First-principles data

1. W3MoS8 (Pmm2), neutral S vacancy (site 4 of 4), 24-atom cell: PBE+D3(BJ) mean outward relaxation of the nearest neighbours around the defect -0.042 Å, largest atomic shift in the host crystal 0.051 Å
2. Ge3Si3N8 (Pm), neutral germanium monovacancy (site 1 of 3), 28-atom cell: DFT (PBEsol) mean outward relaxation of the nearest neighbours around the defect 0.026 Å, largest atomic shift in the host crystal 0.155 Å